Simulation summary

According to PET-OMat-S (machine-learned potential), tetragonal Y₂CdCu₃ intermetallic (P4mm) has a lowest zone-centre optic mode frequency (negative when imaginary) of 57.58 cm⁻¹. At the LAK level, rhombohedral Al₄CdSb₄Te (R3m) shows a computed energy gap of 1.72 eV. At the PBEsol level, tetragonal B₂NP (P-4m2) (+1.6% isotropic strain within the (001) plane) shows an E_strain of 6.475 meV/atom and an average in-plane stress (σxx + σyy)/2 (tensile > 0) of 7.554 GPa. At the PET-OMat-S (machine-learned potential) level, Hg3Mg3ZnSe7 (R3) shows a GH of 16.52 GPa, a Hill-averaged Young's modulus of 44.12 GPa, an elastic stiffness coefficient c11 of 71.51 GPa, an elastic stiffness coefficient c12 of 33.55 GPa, an elastic stiffness coefficient c13 of 28.87 GPa and an elastic stiffness coefficient c33 of 76.26 GPa. At the LDA level, ScBi2SbS6 (P1) shows a computed energy gap of 1.53 eV. According to SevenNet-l3i5 (machine-learned potential), monoclinic thallium palladium mercury bromide (Tl₂PdHgBr₆) (C2/m) (remark: without LO-TO splitting) has a maximum zone-center phonon frequency (no LO-TO splitting) of 242 cm⁻¹. According to PET-MAD-S 1.6 (machine-learned potential), SrZn2P2 (P-3m1) (at 6 GPa) has a volume per atom of 18.9 Å^3/atom. According to r²SCAN+SOC, trigonal tin bismuth sulfide (SnBi₄S₇) (P-3m1) (+2.4% strain along the [11-20] axis, no transverse cell relaxation) has a computed energy gap of 0.17 eV. According to r2SCAN, CuScGeS4 (I-4) has a lowest zone-centre optic mode frequency (negative when imaginary) of 78.75 cm⁻¹, a mean clamped-ion dielectric constant of 6.547 and a static refractive index n(0) averaged over directions of 2.559. According to revTPSS, tetragonal BrCs₂N₃ (P4/mbm) (remark: doubtful) has a directionally averaged hole effective mass (harmonic mean) of 3.252 mₑ. At the r2SCAN level, trigonal B₂GaIn₃P₆ (P3m1) shows a mass per unit volume of 4.309 g/cm3, an average nearest-neighbor distance of 2.252 Å, a cell length a of 3.806 Å, a c-axis lattice parameter of 19.09 Å and an average first-shell bond length around the P site of 2.374 Å. According to r²SCAN+SOC, rhombohedral magnesium lead tin telluride (MgPb₃SnTe₅) (R3m) (remark: doubtful: it includes the strain energy of another functional's geometry) has a formation enthalpy of -0.48 eV atom⁻¹.